Computed values

crystal  space group  system  functional  remark  result
Ba1 Pt1 Te6  No. 2  -  MS0  -  formation energy from the elements -0.50 eV atom⁻¹
Al1 Mo4 N2 Si1  No. 187  lattice fixed to that of Ti4AlSiN2  DFT (LDA)  -  calculated energy gap 0.00 eV
Sc1 Zr5  No. 189  -  DFT (PBEsol)  -  formation energy from the elements -0.02 eV atom⁻¹
Al3 Rh1 Ti2  No. 156  -  DFT (PBEsol)  -  bulk modulus K 119 GPa
O7 Sr2 Ta2  No. 63  [100], [001] shear strain component = +1.12%  DFT (PBEsol)  without LO-TO splitting  maximum zone-center phonon frequency (no LO-TO splitting) 865 cm-1
Ca1 P1 Pd2 Si1  No. 107  -  DFT (PBEsol)  -  frequency of the lowest Γ-point optical mode (negative values denote imaginary frequencies) 97.25 cm-1; basal-plane ρ_e-ph at 300 K 35.69 micro-ohm cm; ρ_c (phonon-limited, 300 K) 15.32 micro-ohm cm; EPC constant λ 0.431; electron MFP at 300 K 6.898 nm
Al3 O6 Sc1  No. 148  -  r2SCAN+D3(BJ)  -  formation energy from the elements -3.26 eV atom⁻¹
beta-MoSi2  No. 180  (10-10) in-plane biaxial strain of +1.2%  DFT (PBEsol)  -  frequency of the lowest Γ-point optical mode (negative values denote imaginary frequencies) 191.2 cm-1
Mg1 Nb2 Ni3  No. 123  lattice fixed to that of MgNb2Ir3  HISS  -  calculated energy gap 0.00 eV
Al6SbAs5  Cm  -  DFT (r2SCAN)  -  crystallographic density D_x 3.679 g cm⁻³; mean nearest-neighbour distance 2.486 Å; unit-cell parameter a 7.075 Å; cell length b 12.26 Å; unit cell dimension c 7.245 Å; β (conventional cell) 108.9 °
Nb2 Pd1 S4 Se2  No. 12  -  DFT (LDA)  doubtful: it includes the strain energy of another functional's geometry  formation energy from the elements -0.91 eV atom⁻¹
Ca1 F8 Y2  No. 12  -  SCAN+rVV10  doubtful: it relaxed to a cell whose proportions differ from the given one's by over 8%  orientationally averaged effective hole mass (harmonic average) 5.554 m_e